Computed values

cubic rhodium (Rh) [Fm-3m, #225], open ledge with line direction [11-2] on the (111)-oriented surface, non-reconstructed (132) vicinal slab, 1 ML step height, 5.3 Å terrace width by r2SCAN+rVV10 on rescaled PBEsol geometries (remark: this method missed its lab check; run without spin, though a magnetic state lies lower) → E$_{step}$ per period along the step 1098 meV, step line energy 236.3 meV/Å
cubic aluminum (Al) [Fm-3m, #225], densely packed step exposing a triangular microfacet (step B) on the (111) facet, non-reconstructed (331) vicinal slab, 1 ML step height, 5.7 Å terrace width by LDA on rescaled PBEsol geometries (remark: the same calculation in r2SCAN+rVV10 missed its lab check) → E$_{step}$ per period along the step 242 meV, step line energy 85.9 meV/Å
cubic nickel monoaluminide (NiAl) [Pm-3m, #221], ledge along [1-11] on the (110)-oriented surface, non-reconstructed (4 3 -1) vicinal slab, 1 ML step height, 8.2 Å terrace width by RPBE on rescaled PBEsol geometries (remark: the same calculation in r2SCAN+rVV10 missed its lab check) → E$_{step}$ per period along the step 589 meV, step line energy 116.6 meV/Å
cobalt disilicide (CoSi$_2$), close-packed ledge of type A, with a fourfold microfacet, on (111)-oriented surfaces, fluorite-type, no reconstruction, one-trilayer-high step from the (223) vicinal surface, 15.2 Å wide terraces with full Si-Co-Si termination, edge termination ranked third in stability by PBEsol at the midpoint of the chemical potential range, minimum coordination number 4 (on Co), Si-deficient by 1 atom per period with respect to the crystal and its terraces by LDA on rescaled PBEsol geometries (remark: the same calculation in r2SCAN+rVV10 missed its lab check) → step-edge formation energy per repeat (Δμ at the centre of the window between the elemental limits) 1645 meV, ledge energy per unit length at the centre of the chemical potential window set by the pure elements 440.1 meV/Å, formation energy per step period at the chemical potential of elemental cobalt 1183 meV, formation energy per step period at the chemical potential of elemental silicon 2107 meV
cubic titanium nitride (TiN) [Fm-3m, #225], ledge along [010] on the (100)-oriented surface, non-reconstructed (301) vicinal slab, 1 ML step height, 6.3 Å terrace width by DFT (PBEsol) (remark: the same calculation in r2SCAN+rVV10 missed its lab check) → E$_{step}$ per period along the step 1076 meV, step line energy 255.5 meV/Å
nickel disilicide (NiSi$_2$), close-packed ledge of type A, with a fourfold microfacet, on (111)-oriented surfaces, fluorite structure, unreconstructed, Si-Ni-Si trilayer-terminated terraces, single-layer step, vicinal (113) surface, terrace width 5.5 Å, most stable edge termination in PBEsol at mid-range chemical potentials, lowest-coordinated atom 5-fold Si, stoichiometric by DFT (PBEsol) (remark: the same calculation in r2SCAN+rVV10 missed its lab check) → E$_{step}$ per period along the step 664 meV, step line energy 174.1 meV/Å
RuAl [Pm-3m], step along [010] on the Al-ended (100) surface, unreconstructed, one layer high, from the vicinal (201) surface with terraces 6.0 Å wide, lowest-energy edge termination in PBEsol at midway chemical potentials, whose least coordinated atom is Al with 6 neighbours, with 0.5 more Al atoms per period than the crystal and its terraces would have by RPBE on rescaled PBEsol geometries (remark: the same calculation in r2SCAN+rVV10 missed its lab check) → step-edge formation energy per repeat (Δμ at the centre of the window between the elemental limits) 892 meV, ledge energy per unit length at the centre of the chemical potential window set by the pure elements 295.4 meV/Å, formation energy per step period at the chemical potential of elemental ruthenium 1207 meV, formation energy per step period at the chemical potential of elemental aluminum 577 meV
hexagonal ruthenium (Ru) [P6$_3$/mmc, #194], ledge along [-12-10] on the (10-10)-oriented surface, vicinal surface: (20-21), unreconstructed, step height: one layer, terrace width: 8.5 Å, terrace termination: short d$_{12}$, edge termination: lowest PBEsol energy, min. CN: 8 (Ru) by LDA on rescaled PBEsol geometries (remark: the same calculation in r2SCAN+rVV10 missed its lab check) → E$_{step}$ per period along the step 288 meV, step line energy 107.5 meV/Å
MoSi2, step along [1-10] on the (110) surface, C11b structure, unreconstructed, one layer high, from the vicinal (1 1 -1) surface with terraces 7.8 Å wide, third lowest-energy edge termination in PBEsol at midway chemical potentials, whose least coordinated atom is Mo with 5 neighbours, with 1 fewer Si atom per period than the crystal and its terraces would have by RPBE on rescaled PBEsol geometries (remark: the same calculation in r2SCAN+rVV10 missed its lab check) → step-edge formation energy per repeat (Δμ at the centre of the window between the elemental limits) 1174 meV, ledge energy per unit length at the centre of the chemical potential window set by the pure elements 257.1 meV/Å, formation energy per step period at the chemical potential of elemental molybdenum 825 meV, formation energy per step period at the chemical potential of elemental silicon 1523 meV
cubic copper (Cu) [Fm-3m, #225], densely packed step exposing a triangular microfacet (step B) on the (111) facet, non-reconstructed (221) vicinal slab, 1 ML step height, 7.3 Å terrace width by DFT (PBEsol) (remark: the same calculation in r2SCAN+rVV10 missed its lab check) → E$_{step}$ per period along the step 302 meV, step line energy 119.7 meV/Å
cubic molybdenum (Mo) [Im-3m, #229], [01-1]-oriented step edge, as found on vicinal surfaces inclined toward (111), on the (211) face, non-reconstructed (433) vicinal slab, 1 ML step height, 6.3 Å terrace width by LDA on rescaled PBEsol geometries (remark: the same calculation in r2SCAN+rVV10 missed its lab check; depends on the convention for the terraces' area, here their perpendicular projection) → E$_{step}$ per period along the step 319 meV, step line energy 72.4 meV/Å
W [Im-3m], step along [1-10] on the (110) surface, unreconstructed, one layer high, from the vicinal (9 9 -2) surface with terraces 14.2 Å wide by DFT (PBEsol) (remark: the same calculation in r2SCAN+rVV10 missed its lab check) → E$_{step}$ per period along the step 1058 meV, step line energy 237.1 meV/Å
cubic iridium (Ir) [Fm-3m, #225], ledge along [011] on the (100)-oriented surface, non-reconstructed (5 -1 1) vicinal slab, 1 ML step height, 6.8 Å terrace width by DFT (PBEsol) (remark: the same calculation in r2SCAN+rVV10 missed its lab check) → E$_{step}$ per period along the step 216 meV, step line energy 79.7 meV/Å
cubic platinum (Pt) [Fm-3m, #225], densely packed step exposing a triangular microfacet (step B) on the (111) facet, non-reconstructed (775) vicinal slab, 1 ML step height, 15.2 Å terrace width by DFT (PBEsol) (remark: the same calculation in r2SCAN+rVV10 missed its lab check) → E$_{step}$ per period along the step 277 meV, step line energy 100.0 meV/Å